DFT results

- dissociation of adsorbed SiHI into SiI* and H* on Si-terminated NbSi2(10-12): rev-vdW-DF2 Si-H distance in the transition state (breaking bond) 1.94 Å, magnitude of the transition state's imaginary frequency (rigid slab) 401 cm-1, net Bader charge on the adsorbate in the transition state -0.47 e, zero-point correction to the forward barrier -0.05 eV
- reaction Ir(acac)3(g) + 9/8 AlH3(N(CH3)3)(g) → Ir(s) + 9/8 AlH2(acac)(g) + 15/4 CH3CHO(g) + 33/16 C2H4(g) + 9/8 HCN(g), acac: acetylacetonate: RPBE//rev-vdW-DF2 (remark: this method missed its lab check, putting depositions too far uphill) electronic reaction energy 0.56 eV, reaction free energy with each gas at 1 bar (200 °C) -4.98 eV, reaction free energy with each gas at 1 bar (300 °C) -6.02 eV, reaction free energy with each gas at 1 bar (400 °C) -7.06 eV